Simulation summary

compound; system; theory; remark; q_stable at E_F = E_VBM of orthorhombic HfO₂ [e]; equilibrium defect charge state for E_F at the orthorhombic HfO₂ CBM [e]
(V_O + 2F) defect near the interface of orthorhombic HfO₂(100) on an amorphous SiO₂ layer; in orthorhombic HfO₂, 0.7 Å from interface 1; DFT-HSE06; "one site in one model; shallow levels aren't counted; includes a wider rearrangement of the stack"; 2; -2